{"formula": "gallium nitride", "case": "(V_Ga–Ge_Ga) defect complex, charge -1, spin 1/2, about Cs symmetry, nucleus: Ga with 4 N at 1.92 to 1.98 Å, 1.92 Å from the atom with the most spin, mean of 2 alike", "xc": "DD-PBE0 on HSE06 geometries", "e²qQ/h for ⁶⁹Ga [MHz]": 16.5, "Voronoi spin population of the atom [electrons]": -0.005}